| Crystal | Symmetry | System | Method | Result |
|---|---|---|---|---|
| intermetallic ScNbGa | P4/nmm | - | PBEsol+DMFT | largest lasting magnetic moment of any d shell in the paramagnetic regime 0.080 μ_B; maximum instantaneous local moment of a d shell 1.741 μ_B; mass enhancement m*/m 1.047 |
| L12 Fe₃Ga | Pm3̄m | +2% isotropic strain within the (001) plane | PBEsol+DMFT | largest lasting magnetic moment of any d shell in the paramagnetic regime 1.999 μ_B; maximum instantaneous local moment of a d shell 2.433 μ_B |